fluorite-type PtAl2, Sn_Pt center, substituted fraction x = 1/16 | r2SCAN meta-GGA (remark: doubtful) | energy of substitution 2.9 eV
AuCu2InSn4 (P-3m1), (11-20) surface, 10.8 Å film | r2SCAN+SOC (remark: doubtful: it includes the strain energy of another functional's geometry) | surface energy σ 0.6 J/m^2
Ir8Rh2Co (C2/m), (001)-oriented surface, 11.6 Å thick layer | HSE06 hybrid DFT | density of states N(E) averaged over approximately EF ± 0.2 eV 0.632 states/eV per atom | spin polarization ratio near the Fermi energy -3.32 % | largest single-site spin moment (m_max) 2.345 μB
MgScPd4Sn2 (R-3m), (11-20)-oriented surface, 6.8 Å thick layer | r2SCAN meta-GGA | surface energy σ 1.1 J/m^2
Ca2Ni4AlSi3 (P-4m2), H_i[0] center, 30-atom supercell | r2SCAN meta-GGA | largest host-atom relaxation distance 0.165 Å
V (Pm-3n), (001)-oriented surface, 8.9 Å thick layer | HSE06 hybrid DFT | density of states N(E) averaged over approximately EF ± 0.2 eV 0.850 states/eV per atom
MgTiPtPd (F-43m), Pt_Pd[0] center, 32-atom supercell, referenced to the pure elements | r2SCAN meta-GGA | formation enthalpy -0.5 eV
Ti4CoSn (P4/mcc), Al substituting for Sn, 1 in 4 | DFT (PBEsol) | density of states N(E) averaged over approximately EF ± 0.4 eV 1.339 states/eV per atom
Ca2FeReO6 (P21/c), (010)-oriented surface, 8.3 Å thick layer | DFT (PBEsol) (remark: doubtful: differences from other cells or methods may come from unequal k-meshes, smearings or other settings) | largest single-site spin moment (m_max) 3.139 μB
LaBrI2 (P21/m), (110) surface, 11.6 Å film | HSE06 hybrid DFT | mean NN distance 3.163 Å | extent of the slab's atomic coordinates along the surface normal 11.17 Å | minimum interatomic distance 2.973 Å
Mn2CuCoSe4 (P-42m) | rSCAN | density of states N(E) averaged over approximately EF ± 0.4 eV 0.477 states/eV per atom | spin polarization ratio near the Fermi energy 68.90 % | largest single-site spin moment (m_max) 4.093 μB
Ir4RhAl5 (P4/mmm), (110)-oriented surface, 8.5 Å thick layer | DFT-LDA | calculated energy band gap 0.0 eV